Computed values

wurtzite aluminium nitride (space group P6₃mc, hexagonal), complex of Al-site Ge and the N self-interstitial, most stable geometry for each charge state; DFT-r2SCAN (remark: not checked against measurements); P_min (q = 0), lowest principal value of the elastic dipole tensor P_ij (P > 0 for expansion): 9.3 eV; middle principal value of the elastic dipole tensor P_ij at q = 0 (positive = expands the crystal): 10.3 eV; largest eigenvalue of the defect force-dipole tensor at charge 0 (positive when the defect expands the lattice): 23.2 eV
amorphous HfO₂ surface with an OH density of 6.7 nm⁻², reaction [C4H10O3P]* + Ru(tmm)(CO)3 → [C4H10O3P]Ru(tmm)(CO)2* + CO (Ru(tmm)(CO)3 = tricarbonyl(trimethylenemethane)ruthenium) at a full inhibitor layer of butylphosphonic acid (bound by BuPO3H2 + OH* → PC4H10O3* + H2O; 3.3 per nm²), less one molecule per cell,, A = 1.19 nm², P = 10 Pa; transition-state theory on rev-vdW-DF2//r2SCAN+rVV10 (remark: not checked against measurements; an unconfirmed saddle; one patch of a glass that a learned potential made; the separated products may be too high; with estimated vibrations); log10 of the net turnover frequency in s⁻¹ at 150 °C, neglecting competing reactions: -14.1; log10 of the net turnover frequency in s⁻¹ at 250 °C, neglecting competing reactions: -11.5; log10 of the net turnover frequency in s⁻¹ at 350 °C, neglecting competing reactions: -9.7
Si(100)-(2×1), with one OH and one H on each dimer, and every OH on the same side of the row, etch step (*Si)2(*SiH)Si(OH) + H2O(g) + H2O(g) → (*Si)(*SiH)Si(OH)2 + *SiH + H2O(g) (H2O breaking the Si-Si back bond, with a second H2O as the proton's relay), 1.18 nm² cell; r2SCAN+rVV10 (remark: not checked against measurements; a better way to the gas may need less); desorption energy of the gaseous reaction product: 0.55 eV
perovskite CdHfO3, stress-free, space group R3c, pseudocubic axes a ≤ b ≤ c; DFT-PBEsol (remark: the same calculation in r2SCAN+rVV10 missed its lab check); soft-mode frequency ω_s in the a direction: 174 1/cm; soft-mode frequency ω_s in the b direction: 174 1/cm; soft-mode frequency along the c axis: 175 1/cm; relative weight of the soft mode in the phonon part of the permittivity (E ∥ a): 0.11; Δε_soft/ε_ion along b: 0.11; soft-mode fraction of the ionic dielectric constant along c: 0.15
Al adatom on Al-terminated D513 Ni2Al3(0001), most stable termination, unreconstructed; DFT-PBEsol (remark: not checked against measurements; this ideal face wouldn't be stable in equilibrium); 300 °C effective formation energy referred to the bulk crystal at stoichiometry: -0.06 eV
bare Cu(111) slab, HfCl4 adsorbed on a full inhibitor layer of diethyl sulfide (bound by Et2S → C4H9S* + ½ H2; 2.7 per nm²), less one molecule per cell,, supercell area of 1.48 nm²; rev-vdW-DF2//r2SCAN+rVV10 (remark: not checked against measurements); energy change on adsorption of the intact molecule (negative if bound): -1.10 eV
cubic diamond (carbon), La substitutional, in the q = +1 charge state; DFT-r2SCAN; off-centre shift of lanthanum relative to the lattice site: 0.33 Å
amorphous In-Ga oxide (In:Ga = 1:1), O atom (bonded to 1 In and 2 Ga at 1.84 to 2.23 Å), defect-free, quenched sample 3; LAK on r2SCAN geometries (remark: such values missed their lab check; a learned potential made the glass); electric quadrupole coupling constant C_Q of the O-17 nucleus: 4.99 MHz